[DFT (PBEsol)] Sr2MnO4 in I4/mmm, -2% uniaxial strain along [110] (remark: doubtful): harmonic mean of the directional hole effective masses = 3.032 m_0
[DFT (PBEsol)] tetragonal MgAg2SiS4 in #82: harmonic mean of the directional hole effective masses = 1.091 m_0
[DFT (r2SCAN)] lanarkite-type Pb2MoO5, -1% strain applied along the [010] axis: harmonic mean of the directional hole effective masses = 1.921 m_0, strain-induced change in total energy = 0.442 meV atom⁻¹, uniaxial stress (+ tensile, − compressive) = -0.663 GPa
[DFT (PBEsol)] monoclinic MgCd2ZnTe4 (magnesium cadmium zinc telluride) in #8: harmonic mean of the directional hole effective masses = 0.229 m_0
[DFT (PBE)] Hf2Si3C5 in R3m, +2% biaxial strain in the (0001) plane: harmonic mean of the directional hole effective masses = 0.565 m_0, strain-induced change in total energy = 10.39 meV atom⁻¹, mean in-plane stress σ∥ (positive = tensile) = 6.364 GPa
[r2SCAN+D4] orthorhombic BaSrF2Cl2 in #74, +0.5% strain applied along the [010] axis: harmonic mean of the directional hole effective masses = 1.556 m_0
[DFT-LDA] hexagonal BeZnS2 (beryllium zinc sulfide) in #187: harmonic mean of the directional hole effective masses = 0.488 m_0
[DFT (PBE)] Ba3Zr2SnO9 in P4/mmm, at 4 GPa: harmonic mean of the directional hole effective masses = 1.323 m_0
[DFT (PBE)] monoclinic GaScIn2N4 (gallium scandium indium nitride) in #8: harmonic mean of the directional hole effective masses = 0.535 m_0
[mBJ] cubic Ba2PbSnO6 (barium lead tin oxide) in #225 (remark: doubtful): harmonic mean of the directional hole effective masses = 0.644 m_0
[DFT (PBEsol)] HfZr3Se8 in P-43m (remark: doubtful): harmonic mean of the directional hole effective masses = 0.321 m_0
[DFT (PBE)] trigonal In2GaAl3N6 (indium gallium aluminum nitride) in #157, -1.2% strain applied along the [0001] axis: harmonic mean of the directional hole effective masses = 0.497 m_0, strain-induced change in total energy = 1.645 meV atom⁻¹, uniaxial stress (+ tensile, − compressive) = -3.379 GPa
[WC] rhombohedral Cd2Zn3S3Se2 in #160, biaxial ε∥ = -0.8%, (0001) plane: harmonic mean of the directional hole effective masses = 0.341 m_0
[DFT (PBE)] InAlO3 in R3c (remark: doubtful): harmonic mean of the directional hole effective masses = 2.667 m_0
[DFT (r2SCAN)] CsNiCl3-type CsCdBr3, +0.5% strain applied along the [0001] axis (remark: doubtful): harmonic mean of the directional hole effective masses = 0.965 m_0
[DFT (PBE)] orthorhombic KLaHf2O6 (potassium lanthanum hafnium oxide) in #25 (remark: doubtful): harmonic mean of the directional hole effective masses = 2.086 m_0